Simulation summary

| formula | system | method | remark | result |
|---|---|---|---|---|
| rock salt AlN with Mg on 12.5% of the cation sites and Mo on 4.17% of the cation sites | stress-free, one quasi-random Al40Mg6Mo2N48 cell | DFT (LDA) | the same calculation in HSE06 missed its lab check | theoretical band gap (counting any defect levels) 0.59 eV |
| coherent rutile TiO₂/SnO₂ multilayer with periodic (100) stacking | 1 and 1 cation planes in turn, stress-free, space group Cmm2 | DD-PBE0 on r²SCAN+rVV10 geometries | not checked against measurements | theoretical band gap 3.62 eV |